DFT results

With DFT (PBEsol), we obtain for rhombohedral Bi (remark: doubtful) an electronic density of states near the Fermi level (within about 0.4 eV) of 0.192 states/eV per atom.